{"compound": "orthorhombic HfSi", "space_group": "Pnma", "system": "0.2 at% Hf above stoichiometry", "method": "PBEsol + dilute-defect thermodynamics", "remark": "the same calculation in r2SCAN missed its lab check on diffusion in compounds", "apparent activation energy of b-axis diffusion at 300 °C, Hf vacancy mechanism, formation plus migration [eV]": 7.78, "apparent activation energy of b-axis diffusion at 300 °C, Si vacancy mechanism, formation plus migration [eV]": 1.18, "total effective activation energy Qb for diffusion parallel to the b axis by the Hf antisite/vacancy defect pair at 300 °C, sum of formation and migration terms [eV]": 1.90, "effective activation energy for divacancy-mediated diffusion along the b axis at 300 °C (formation + migration) [eV]": 5.76, "apparent activation energy for b-axis diffusion at 300 °C, Si interstitial mechanism, formation plus migration [eV]": 8.27}